Computed values

hydroxyl-covered monoclinic HfO2(-111) with OH densities of 2.3 nm⁻² (terminal) and 2.3 nm⁻² (bridging), surface Hf atom (bonded to 6 O, and to Cl of the adsorbate; 1.9 Å below the adsorbate-free surface's top heavy atom; one of 3 alike) beside reacted GeCl4 (split into Cl3Ge (on Hf and O) and Cl (on Hf)), coverage 0.76 per nm² by r2SCAN ΔSCF on r2SCAN+rVV10 geometries (remark: its lab check passed, but had no case like this; other products may be lower; less sure for a transition metal in a compound) -> Hf 4f7/2 core-level shift with respect to the substrate line 0.09 eV, Hf 4f7/2 initial-state shift vs. the substrate line 0.05 eV, final-state contribution to the Hf 4f7/2 core-level shift relative to the substrate peak 0.04 eV